First-principles data

We ran r²SCAN+rVV10 on Rb3Y3PaSe8 [R-3m] and found that its magnetization M is 0.0 μ_B/atom.